First-principles data

## Ti3Co2Cd (#227)
r²SCAN, quasi-harmonic to first order results
average linear CTE at 300 K (r2SCAN): 10.0 10⁻⁶/K
mean αL (r²SCAN, 300–1000 K): 10.7 10⁻⁶/K
average Grüneisen parameter at 300 K (r2SCAN): 1.57
r2SCAN thermal pressure coefficient at 300 K: 4.05 MPa/K

## GdB2 (P6/mmm)
r²SCAN, quasi-harmonic to first order results
average linear CTE at 300 K (r2SCAN): 7.3 10⁻⁶/K
mean αL (r²SCAN, 300–1000 K): 8.9 10⁻⁶/K
average Grüneisen parameter at 300 K (r2SCAN): 1.28
r2SCAN thermal pressure coefficient at 300 K: 3.23 MPa/K

## Ba3GaN3 (#176)
r²SCAN, quasi-harmonic to first order results
average linear CTE at 300 K (r2SCAN): 12.3 10⁻⁶/K
mean αL (r²SCAN, 300–1000 K): 13.0 10⁻⁶/K
average Grüneisen parameter at 300 K (r2SCAN): 0.98
r2SCAN thermal pressure coefficient at 300 K: 1.55 MPa/K
coefficient of thermal expansion αa in the a direction at 300 K calculated with r2SCAN: 10.5 10⁻⁶/K
αb (300 K, r2SCAN): 10.5 10⁻⁶/K

## Zn3InAlO6 (#160)
r²SCAN, quasi-harmonic to first order results
average linear CTE at 300 K (r2SCAN): 5.2 10⁻⁶/K
mean αL (r²SCAN, 300–1000 K): 6.7 10⁻⁶/K
average Grüneisen parameter at 300 K (r2SCAN): 0.93
r2SCAN thermal pressure coefficient at 300 K: 2.58 MPa/K

## FeSeS (Pmn21)
r²SCAN+rVV10, quasi-harmonic to first order results
average linear CTE at 300 K (r2SCAN): 8.3 10⁻⁶/K
mean αL (r²SCAN, 300–1000 K): 9.3 10⁻⁶/K
average Grüneisen parameter at 300 K (r2SCAN): 1.46
r2SCAN thermal pressure coefficient at 300 K: 3.50 MPa/K

## 2H-CuAlO2
r²SCAN, quasi-harmonic to first order results
average linear CTE at 300 K (r2SCAN): 6.3 10⁻⁶/K
mean αL (r²SCAN, 300–1000 K): 8.2 10⁻⁶/K
average Grüneisen parameter at 300 K (r2SCAN): 1.14
r2SCAN thermal pressure coefficient at 300 K: 3.34 MPa/K
coefficient of thermal expansion αa in the a direction at 300 K calculated with r2SCAN: 8.5 10⁻⁶/K
αb (300 K, r2SCAN): 8.5 10⁻⁶/K
experiment: CuAlO2 (delafossite, R-3m): linear thermal expansion coefficient = 11 10⁻⁶/K (along a), linear thermal expansion coefficient = 4.1 10⁻⁶/K (along c, 298 to 1273 K)

## Nb2Ni (#140)
r²SCAN, quasi-harmonic to first order results
average linear CTE at 300 K (r2SCAN): 6.7 10⁻⁶/K
mean αL (r²SCAN, 300–1000 K): 7.1 10⁻⁶/K
average Grüneisen parameter at 300 K (r2SCAN): 1.58
r2SCAN thermal pressure coefficient at 300 K: 4.05 MPa/K

## RuRh3Be16Al4 (#156)
r²SCAN, quasi-harmonic to first order results
average linear CTE at 300 K (r2SCAN): 8.8 10⁻⁶/K
mean αL (r²SCAN, 300–1000 K): 11.1 10⁻⁶/K
average Grüneisen parameter at 300 K (r2SCAN): 1.46
r2SCAN thermal pressure coefficient at 300 K: 4.42 MPa/K